Simulation summary

Na₃Cd₂IrO₆ in C2/m was studied in DFT (r2SCAN), where its mean Bader basin volume V_Bader of Na equals 8.0 Å^3, its mean Bader basin volume V_Bader of Cd equals 14.7 Å^3, its mean Bader basin volume V_Bader of Ir equals 11.5 Å^3 and its mean Bader basin volume V_Bader of O equals 13.8 Å^3.